r2SCAN predicts that CoCuSn4 (#123) (remark: without LO-TO splitting) has a highest-frequency Γ mode without LO–TO splitting of 186 cm⁻¹.
r2SCAN gives CrCo2In (Fm-3m) a heat of formation of 0.23 eV/atom.
PET-MAD-S 1.6 (machine-learned potential) predicts that Ti4ZnInN2 (#187) (-3% axial strain along [1-100] at fixed cross-section) (remark: without LO-TO splitting) has a highest-frequency Γ mode without LO–TO splitting of 619 cm⁻¹.
HSE06@PBE gives Li2HgI4 (P-42m) a calculated band gap Eg of 2.55 eV.
rVV10 predicts that Sn2Se3Te (P3m1) (remark: without LO-TO splitting) has a highest-frequency Γ mode without LO–TO splitting of 213 cm⁻¹.
HSE12s predicts that HgZnSn2Bi4 (I-4) has an average volume per atom of 36.5 A^3/atom.
HSE06 gives ZrGaTl2 (#139) a bulk modulus B of 82 GPa.
HSE06 gives Pd2InHf (#123) (remark: without LO-TO splitting) a highest-frequency Γ mode without LO–TO splitting of 162 cm⁻¹.
r2SCAN gives ZnAl2SnN4 (#121) a density of 5.157 g/cm3, an average nearest-neighbour interatomic distance of 1.940 Å, a cell length a of 4.543 Å, a lattice constant c of 9.177 Å and a mean distance between the tin site and the 4 closest atoms of 2.056 Å.
MS0 predicts that MgZn3Zr4Rh4 (#107) has a mean density of states in a window of roughly ±0.4 eV centred on EF of 0.635 states/eV per atom.
mBEEF predicts that HfNiCuIn (#216) has a heat of formation of -0.38 eV/atom.
PBEsol gives Ba2PtAl2 (#166) a direction-averaged Drude plasma frequency of 3.554 eV, an ab-plane unscreened plasma frequency of 3.924 eV, a Drude ħω_p (c-axis component) of 2.666 eV, a directionally averaged resistivity–mean free path product of 15.77 10⁻¹⁶ Ω m², an in-plane ρ0 × λ (⊥ c) of 13.54 10⁻¹⁶ Ω m² and a ρλ along the c-axis of 23.48 10⁻¹⁶ Ω m².
HSE03 gives V4InAlC2 (P-6m2) a calculated band gap Eg of 0.00 eV.
r2SCAN predicts that Mg2ZnCdPt2O8 (Imm2) has a lowest optical phonon frequency at Γ (imaginary shown as negative) of 113.8 cm⁻¹.
PBEsol predicts that SrMg2Pb2 (#139) has a lowest optical phonon frequency at Γ (imaginary shown as negative) of 40.27 cm⁻¹.
SCAN predicts that Ti4RhPd (#123) (-2% (001) biaxial strain) has a mean density of states in a window of roughly ±0.2 eV centred on EF of 0.585 states/eV per atom.